Calculated properties

| Compound | Symmetry | Case | Functional | Remark | Result |
|---|---|---|---|---|---|
| beta-Si3N4 | - | N_Si center, total spin moment of 1 μB in the -2 charge state and 0 μB in the -3 charge state | DD-r2SCAN | such values missed their lab check | vertical emission energy if radiative (electron capture at charge -2) 0.65 eV; vertical photoionization energy (electron release from charge -3) 4.60 eV; vertical emission energy if radiative (hole capture at charge -3) 2.35 eV; vertical photoionization energy (hole release from charge -2) 6.30 eV |
| 4H-SiC | - | P_Si-H_i, at the h site of Si, total magnetic moment 1 μ_B for q = +1 and 0 μ_B for q = 0, metastable configuration for q = 0 | r²SCAN | one charge is never the lowest (negative U); such energies were too low in their lab check | vertical emission energy if radiative (electron capture at charge +1) 1.01 eV; vertical photoionization energy (electron release from charge 0) 2.08 eV; vertical emission energy if radiative (hole capture at charge 0) 0.53 eV; vertical photoionization energy (hole release from charge +1) 1.59 eV |
| α-quartz SiO2 | P3221 | interstitial Si, net spin 0 μB at charge +4 and 1 μB at charge +3, in a metastable form at charge +4 | HSE06 | one charge is never the lowest (negative U); an unsure charge correction; such energies were too low in their lab check | vertical emission energy if radiative (electron capture at charge +4) 3.86 eV; vertical photoionization energy (hole release from charge +4) 3.96 eV |
| monoclinic HfO2 | P21/c | As on O's site, on the O site with 3 Hf neighbours at a mean 2.08 Å, net spin 1 μB at charge +2 and 0 μB at charge +1, in a metastable form at charge +1 | HISS | it has rearranged away from the named sites; one charge is never the lowest (negative U); such values missed their lab check | vertical emission energy if radiative (electron capture at charge +2) 2.30 eV; vertical photoionization energy (electron release from charge +1) 4.27 eV |
| diamond cubic Si | - | W_i center, total spin moment of 1 μB in the +1 charge state and 0 μB in the 0 charge state | DD-r2SCAN | such values missed their lab check | vertical emission energy if radiative (electron capture at charge +1) 0.73 eV; vertical photoionization energy (electron release from charge 0) 0.90 eV; vertical emission energy if radiative (hole capture at charge 0) 0.25 eV; vertical photoionization energy (hole release from charge +1) 0.42 eV |
| α-Al2O3 | - | Se_O center, net spin 1 μB at charge +3 and 0 μB at charge +2, in a metastable form at charge +3 and +2 | HISS | one charge is never the lowest (negative U); such values missed their lab check | vertical emission energy if radiative (electron capture at charge +3) 3.90 eV; vertical photoionization energy (electron release from charge +2) 8.53 eV; vertical emission energy if radiative (hole capture at charge +2) 0.92 eV; vertical photoionization energy (hole release from charge +3) 5.54 eV |
| monoclinic ZrO2 | P21/c | Hg on Zr's site, net spin 1 μB at charge -3 and 0 μB at charge -4 | HISS | one charge is never the lowest (negative U); it has rearranged away from the named sites; the host also self-traps holes; such values missed their lab check | vertical emission energy if radiative (hole capture at charge -4) 3.00 eV; vertical photoionization energy (hole release from charge -3) 6.13 eV |
| zinc-blende SiGe | F-43m | Ni on Si's site, an ordered alloy, net spin 1 μB at charge +1 and 2 μB at charge 0 | HISS | the same atoms are lower as another defect; the spin is unsure; such values missed their lab check | vertical emission energy if radiative (electron capture at charge +1) 1.15 eV; vertical photoionization energy (hole release from charge +1) 0.20 eV |
| beta-Ga2O3 | C2/m, monoclinic | Hg_Ga center, gallium site having 6 oxygen neighbours, mean distance 2.00 Å, excess of spin-up over spin-down worth 2 μB at charge +1 and 1 μB at charge 0 | DD-r2SCAN | such values missed their lab check | vertical emission energy if radiative (electron capture at charge +1) 2.92 eV; vertical photoionization energy (electron release from charge 0) 4.68 eV |
| InGaZnO4 | P2/m, monoclinic | Li_Zn-Vac_In, cation-ordered structure, In site coordinated by 6 O, average distance 2.19 Å, total magnetic moment 1 μB for q = -1 and 2 μB for q = -2, metastable configuration for q = -1 | HSE06 | may be a broken-symmetry spin state; one charge is never the lowest (negative U); such energies were too low in their lab check | vertical emission energy if radiative (electron capture at charge -1) 0.91 eV; vertical photoionization energy (hole release from charge -1) 2.11 eV |